Computed values

crystal & symmetry & system & functional & remark & result & experimental value \\
\hline
Zn₃HgS₄ & Pmn2₁ & zinc-site cadmium (Cd_{Zn}) (site 1 of 2), 1 in 12 & DFT-r2SCAN & - & lattice constant a 7.813 Å; lattice constant b 6.793 Å; lattice constant c 6.436 Å; mean distance from the doped site to its 4 nearest neighbours 2.510 Å; change in volume per atom 1.697 % & - \\
2H-tin disulfide & - & tin-site bismuth (Bi_{Sn}), 1 in 9 & r2SCAN+D3(BJ) & - & lattice constant a 3.684 Å; lattice constant c 5.939 Å; mean distance from the doped site to its 6 nearest neighbours 2.702 Å; change in volume per atom 1.433 % & - \\
Mo₃WS₆Te₂ & P3m1 & molybdenum-site iron (Fe_{Mo}) (site 1 of 3), 1 in 9 & r2SCAN+rVV10 & - & lattice constant a 3.265 Å; lattice constant c 25.66 Å; mean distance from the doped site to its 6 nearest neighbours 2.338 Å; change in volume per atom -0.333 % & - \\
MnRb₂Br₄ & I4/mmm & bromine-site selenium (Se_{Br}) (next to 1 Mn), 1 in 16 & DFT-r2SCAN & - & lattice constant a 5.319 Å; lattice constant c 16.91 Å; mean distance from the doped site to its nearest neighbour 2.367 Å; change in volume per atom -0.877 % & - \\
Mo₃TiS₂Se₆ & Cm & sulfur-site phosphorus (P_{S}) (next to 1 Mo and 2 Ti), 1 in 4 & r2SCAN+D3(BJ) & - & lattice constant a 26.03 Å; lattice constant b 3.307 Å; lattice constant c 5.745 Å; mean distance from the doped site to its 3 nearest neighbours 2.401 Å; change in volume per atom 0.233 % & - \\
TaCr₃Cu₂S₈ & R-3m & chromium-site nickel (Ni_{Cr}), 1 in 6 & DFT-r2SCAN & not the ground state & lattice constant a 7.067 Å; lattice constant c 16.95 Å; mean distance from the doped site to its 6 nearest neighbours 2.395 Å; change in volume per atom -0.647 % & - \\
ZnCu₄Ni₄ & I4/mmm & copper-site palladium (Pd_{Cu}), 1 in 12 & DFT-r2SCAN & - & lattice constant a 7.510 Å; lattice constant c 3.587 Å; mean distance from the doped site to its 12 nearest neighbours 2.551 Å; change in volume per atom 1.413 % & - \\
Al₅Ga₃As₈ & Pmm2 & gallium-site indium (In_{Ga}) (site 1 of 2), 1 in 6 & DFT-r2SCAN & - & lattice constant a 4.036 Å; lattice constant b 8.065 Å; lattice constant c 11.39 Å; mean distance from the doped site to its 4 nearest neighbours 2.598 Å; change in volume per atom 1.414 % & - \\
Al₂Ni₃Sr & P6/mmm & - & DFT-r2SCAN & - & lattice constant a 5.399 Å; lattice constant c 3.745 Å & - \\
Y₂MgO₄ & Imma & - & DFT-r2SCAN & - & lattice constant a 6.576 Å; lattice constant b 6.681 Å; lattice constant c 8.910 Å & - \\
NbS₂F₂ & P-1 & - & r2SCAN+D3(BJ) & - & lattice constant a 5.308 Å; lattice constant b 5.846 Å; lattice constant c 6.725 Å & - \\
omega-titanium & - & substitutional arsenic atom (As_{Ti}) (11-fold site), 1 in 36 & DFT-r2SCAN & - & lattice constant a 4.563 Å; lattice constant c 2.817 Å; mean distance from the doped site to its 11 nearest neighbours 2.833 Å; change in volume per atom -0.475 % & - \\
In₃Zn₈Ca₃ & C2/m & indium-site silicon (Si_{In}) (8-fold site), 1 in 6 & DFT-r2SCAN & - & lattice constant a 13.75 Å; lattice constant b 9.847 Å; lattice constant c 4.330 Å; mean distance from the doped site to its 8 nearest neighbours 2.833 Å; change in volume per atom -1.956 % & - \\
Al₂Ni₃Pt₄ & C2/m & platinum-site cobalt (Co_{Pt}) (next to 4 Al, 4 Ni and 4 Pt), 1 in 16 & DFT-r2SCAN & - & lattice constant a 8.053 Å; lattice constant b 3.839 Å; lattice constant c 7.909 Å; mean distance from the doped site to its 12 nearest neighbours 2.623 Å; change in volume per atom -0.381 % & - \\
Sc5GaN6 & P4/mmm & Si substituting for N (site 3 of 4), 8.33% Si & DFT-r2SCAN & - & lattice constant a 3.276 Å; lattice constant c 13.47 Å; mean distance from the doped site to its 6 nearest neighbours 2.392 Å; change in volume per atom 7.695 % & - \\
In₃U & Pm-3m & indium-site aluminum (Al_{In}), 1 in 24 & DFT-PBEsol & - & lattice constant a 4.546 Å; mean distance from the doped site to its 12 nearest neighbours 3.180 Å; change in volume per atom -0.798 % & - \\
silicon carbide (SiC) & Cm & - & DFT-PBEsol & - & lattice constant a 10.77 Å; lattice constant b 2.955 Å; lattice constant c 5.531 Å; density 3.089 g/cm³; mean distance to the nearest neighbour 1.783 Å; β of the conventional cell 101.6 ° & SiC (6H, P63mc): density 3210 kg/m³ (300 K) \\
Al₈HfSc₃ & R3m & scandium-site yttrium (Y_{Sc}) (next to 12 Al, 1 Hf and 3 Sc), 1 in 12 & DFT-r2SCAN & - & lattice constant a 5.330 Å; lattice constant c 26.12 Å; mean distance from the doped site to its 16 nearest neighbours 3.196 Å; change in volume per atom 0.773 % & - \\
La3Ag2Zn & - & (110) film, about 11 Å thick ({110} on the underlying cubic axes) & DFT-PBEsol & - & lattice constant a 5.283 Å; lattice constant b 11.16 Å; mean distance to the nearest neighbour 3.095 Å; height between the outermost atoms 8.097 Å & - \\
Mo₃Nb₂Hf & P4/mmm & - & DFT-r2SCAN & - & lattice constant a 3.236 Å; lattice constant c 9.823 Å & - \\
BiMo₆Se₈ & R-3 & selenium-site bromine (Br_{Se}) (4-fold site), 1 in 16 & DFT-r2SCAN & doubtful: the cells may differ in a second way, such as a distortion that only some of them made, so their differences needn't come from the stated change & lattice constant a 9.797 Å; lattice constant c 11.78 Å; mean distance from the doped site to its 4 nearest neighbours 2.714 Å; change in volume per atom 2.591 % & - \\
AlAgSe₂O₈ & C2/m & aluminum-site germanium (Ge_{Al}), 1 in 4 & DFT-r2SCAN & - & lattice constant a 8.133 Å; lattice constant b 5.362 Å; lattice constant c 7.252 Å; mean distance from the doped site to its 6 nearest neighbours 1.932 Å; change in volume per atom 1.522 % & - \\
Bi₂AuAs & R3m & bismuth-site tin (Sn_{Bi}) (site 1 of 2), 7.14% Sn & DFT-r2SCAN & - & lattice constant a 4.039 Å; lattice constant c 22.23 Å; mean distance from the doped site to its 6 nearest neighbours 2.918 Å; change in volume per atom -0.504 % & - \\
RuNbK₂O₆ & Fm-3m & oxygen-site nitrogen (N_{O}), 1 in 24 & DFT-r2SCAN & - & lattice constant a 7.881 Å; mean distance from the doped site to its 2 nearest neighbours 1.964 Å; change in volume per atom 0.760 % & - \\